tetragonal AgInSe2 (+1.6% uniaxial strain parallel to [001]) was studied in rSCAN, where its theoretical Eg (direct) equals 0.360 eV. When unstrained AgInSe2 (I-42d) is measured, the band gap is 1.23 eV (approximate value).

ordered Mg0.75Cd0.25F2 (#65) (biaxial ε∥ = -1.5%, (100) plane) was studied in r2SCAN, where its theoretical Eg (direct) equals 6.172 eV.

A sheet of ordered PbSe0.5Te0.5 was studied in sX-LDA, where its theoretical Eg (direct) equals 1.173 eV.

Within PBE0@PBE, ordered In0.25Ga0.5Al0.25As (#6) (+0.75% uniaxial strain parallel to [100]) is found to have a theoretical Eg (direct) of 1.556 eV.